- one iron atom on free-standing graphene with a six-atom hole (one ring) whose 6 rim atoms each carry one hydrogen atom, relaxed adsorption geometry: r²SCAN+rVV10 (remark: this method missed its lab check) out-of-plane distance from the centre plane of the sheet 1.47 Å
- indium phosphide (InP), Li at an interstitial site (Liᵢ): r²SCAN+rVV10 with HSE06 band edges + a hydrogenic model with r²SCAN's band mass (remark: a lower state may be missing) charge-state transition level (+/0) referenced to the VBM 1.41 eV, charge-state transition level (+/0) under the CBM 0.01 eV
- aqueous half-reaction [RuO3(OH)(H2O)]⁻ + H2O + 2 H⁺ + 2 e⁻ ⇌ [Ru(OH)5(H2O)]⁻: PBE0-D3(BJ)/SMD//B3LYP-D4 with 12 explicit outer waters (remark: the method's mean absolute error on like measurements is 0.19 V) standard reduction potential on the SHE scale 1.06 V
- O-site N dopant in a-Ga₂O₃, on a threefold O site with Ga neighbors at 1.85, 1.85 and 1.96 Å in the pristine host, Fermi energy at the conduction band edge, with respect to ½N₂ and ½O₂: HSE06 (relaxed in HSE06) (remark: a learned potential made the glass; not checked against measurements, and a related check on crystals missed; one site in one model) energy of formation for charge state +1 6.57 eV, energy of formation for charge state 0 5.03 eV, energy of formation for charge state -1 3.79 eV